DFT results

wurtzite AlN(0001) sandwiched between short-circuited Ru(0001) electrodes, 8 cation planes thick, hcp Ru strained to fit the film, abrupt single-domain model, with 2/3 N added for each outermost cation at its top interface, polarized away from the top interface by RPBE on r²SCAN+rVV10 geometries (remark: not checked against measurements; sensitive to the k-mesh in the reference capacitor) -> shift of the top interface's electron barrier from the stoichiometric interface's -1.15 eV
zero-bias MIM junction of FE ZrO2(001) (Pca2_1) with Mo(110) on both sides, 8 cation monolayers, bcc Mo strained onto the film, atomically abrupt single-domain film, P referred to the centrosymmetric cubic fluorite structure, at the upper interface 1/2 O removed and 1/2 N added per outermost cation, P pointing to the upper interface by r²SCAN+rVV10 (remark: not checked against measurements) -> shift of the top interface's electron barrier from the stoichiometric interface's -0.78 eV
wurtzite Al0.67Sc0.33N(0001) capacitor with short-circuited W(110) electrodes, 8 cation planes thick, ordered alloy with zigzag chains of the rarer cation, bcc W strained to fit the film, abrupt single-domain model, with 1/3 N added for each outermost cation at its top interface, polarized toward the top interface by LDA on r²SCAN+rVV10 geometries (remark: not checked against measurements) -> shift of the top interface's electron barrier from the stoichiometric interface's 0.09 eV
MFM capacitor at V = 0 (film: Pca21 ZrO2 (001), both electrodes: TiN (111) with Ti termination), 8 cation planes thick, rock-salt TiN strained to fit the film, abrupt single-domain model, polarization counted from cubic fluorite, with 1/2 N added for each outermost cation at its top interface, polarized away from the top interface by LDA on r²SCAN+rVV10 geometries (remark: not checked against measurements; a band edge is near the Fermi level in r2SCAN+rVV10, so carriers may spill into the film; electrons in the film probably pin an interface's barrier; a band edge is near the Fermi level in r2SCAN+rVV10, so carriers may spill into the film in the reference capacitor; electrons in the film probably pin an interface's barrier in the reference capacitor) -> shift of the top interface's electron barrier from the stoichiometric interface's 0.10 eV
a shorted capacitor of polar (Pca21) HfO2 (001) between W(110) electrodes, 8 cation planes thick, bcc W strained to fit the film, abrupt single-domain model, polarization counted from cubic fluorite, with 1 O added for each outermost cation at its top interface, polarized away from the top interface by LDA on r²SCAN+rVV10 geometries (remark: not checked against measurements) -> shift of the top interface's electron barrier from the stoichiometric interface's 0.22 eV
zero-bias MIM junction of FE Hf0.5Zr0.5O2(001) (Pca2_1) with Mo(110) on both sides, 8 cation planes thick, ordered alloy, bcc Mo strained to fit the film, single domain, polarization counted from cubic fluorite, with Si in place of all the outermost cations at its top interface, polarized away from the top interface by r²SCAN+rVV10 (remark: not checked against measurements) -> shift of the top interface's electron barrier from the stoichiometric interface's 0.10 eV
short-circuited Ir(111)/Hf0.5Zr0.5O2(111)/Ir(111) capacitor with the film in the ferroelectric Pca2_1 phase, 6 cation planes thick, ordered alloy, fcc Ir strained to fit the film, abrupt single-domain model, polarization counted from cubic fluorite, with 1/2 F added for each outermost cation at its top interface, polarized away from the top interface by RPBE on r²SCAN+rVV10 geometries (remark: not checked against measurements) -> shift of the top interface's electron barrier from the stoichiometric interface's 0.20 eV